Computed values

Formula & Space group & Method & Remark & Result \\
\hline
TaIrRhNi & Pmmm, #47 & PBEsol & - & density of states within about 0.2 eV of the Fermi energy 0.795 states/eV per atom; mean Fermi velocity ⟨v$_F$⟩ 2.885 10⁵ m/s; Voigt–Reuss–Hill shear modulus 148.3 GPa; VRH-averaged elastic modulus E 380.7 GPa; orientationally averaged unscreened plasma frequency 4.392 eV; orientationally averaged ρλ figure of merit 9.809 10⁻¹⁶ Ω m² \\
HfZr5C3N3 & P3m1 & HSE06 & - & theoretical electronic band gap 0.00 eV \\
InAl$_3$As$_3$P & P3m1, #156 & r²SCAN & - & ΔH$_f$ -0.56 eV/atom \\
AsSb3Se2Te4 & R3m & rVV10 & without LO-TO splitting & highest-frequency Γ mode without LO–TO splitting 181 1/cm \\